- ZrRuAs in P-62m: DFT-r2SCAN D$_{calc}$ 9.02 g/cm³, decomposition energy ΔE$_{d}$ (compound minus competing phases) 7 meV per atom, cohesive energy (E$_{coh}$) 5.90 eV per atom, density of states at the Fermi level 0.79 per eV per atom
- Ag$_{2}$SiS$_{3}$ in P2$_{1}$/c: DD-r2SCANH with spin-orbit coupling calculated band-gap energy 2.97 eV